the aqueous oxidation of the Ge-Si bond of Ge(SiH3)2F-SiH3 (a cluster model of SiGe) by H2O2, 3 further explicit waters, etchant at 1 mol/L, multistep oxidation by r2SCAN-D4/SMD//B3LYP-D4 (remark: this method missed its lab check) => complexation free energy at 25 °C (reactant complex minus separated reactants) 24.0 kJ mol⁻¹, Gibbs free energy of the first transition state (Si-O bond formation and 2 H transfers) relative to the separated reactants at 25 °C 67.8 kJ mol⁻¹, Gibbs free energy of the intermediate (bond intact) relative to the separated reactants at 25 °C 65.8 kJ mol⁻¹, Gibbs energy of the second transition state relative to the separated reactants (Ge-O forms, Ge-Si breaks, O-O breaks and 2 H transfers, 25 °C) 74.0 kJ/mol, Gibbs energy ΔG of the post-reactive complex relative to the reactants at infinite separation (25 °C) -411.3 kJ mol⁻¹
gaseous Mo(PH3), name: (phosphine)molybdenum by binary-encounter-Bethe (BEB) theory on Hartree-Fock orbitals with an ωB97M-V threshold (remark: not checked against measurements; Hartree-Fock's electronic state may differ from DFT's; a species has a lower, rearranged form) => peak electron-impact TICS 11.6 Å², electron impact energy at maximum σ_ion 56 eV
gas-phase abstraction Pt(MeCp)(CH3)3 + CH3 → Pt(cyclo[C(CH2)CHCHCHCH])(CH3)3 + CH4 by r2SCAN-D4//ωB97X-D3(BJ) (remark: the same calculation in ωB97M-V missed its lab check on activation energies) => Δ‡H at 298 K (doublet PES, referenced to separated reactants) 23.9 kJ mol⁻¹
c-In2O3, point defect Mo_In, on In bonded to 6 O at 2.19 Å on average, magnetization 1 μB per cell at charge +2 and 2 μB per cell at charge +1, not the lowest-energy form at charge +2 by DD-r2SCAN (remark: from an extrapolated curve; such barriers missed their lab check, and real ones can be far lower) => classical electron capture barrier at charge +2 from the configuration coordinate diagram 0.00 eV